First-principles data

The (001) surface of Ba2In5P5 [Pnma] (ending in P over In) was studied in r²SCAN+rVV10, where its mean of the two principal surface stresses (tension positive) equals 0.2 N/m. Within r2SCAN, the (101̄2) facet of YAgSn intermetallic [P6₃mc, No. 186] (top layer half a layer of Ag, then Sn and 2 Y) is found to have an electron work function of 3.62 eV.